Computed values

rutile molybdenum dioxide
functional: r2SCAN+D3(BJ)
net moment: 0.67 μB per atom

CrNi6O8 [R-3m]
functional: r2SCAN
net moment: 0.13 μB per atom